We ran rev-vdW-DF2 on Sc<sub>2</sub>Ge<sub>2</sub>Te<sub>5</sub> (P-3m1, no. 164) (biaxial ε<sub>∥</sub> = +2%, (0001) plane) and found that its lattice constant a is 4.253 Å, its c lattice constant is 16.82 Å, its theoretical density is 5.505 g/cm³, its mean distance to the closest neighbouring atom is 2.936 Å, its minimum first-shell distance around Te is 2.858 Å and its longest Te–X distance (X = first-shell neighbor) is 3.087 Å.